thermal ALD of Mo on Mo(110) from MoH2(EtCp)2, then O2, then H2 (doses: 10 Pa for 2 s then 100 Pa for 10 s then 100 Pa for 10 s, with 5 s purges) was studied in a mean-field microkinetic model on RPBE//rev-vdW-DF2 (worse than guessing on published processes) (remark: this model missed its lab check; the precursor already loosens a ligand as it lands; the model has no sink for the precursor's carbon, so any that stays limits growth; saturation is unsure, as dense layers rebuild the surface; self-limited growth; the precursor alone deposits more if its residues can form a compound; not yet steady), where its net Mo growth per cycle at 300 °C equals 14 atoms/nm².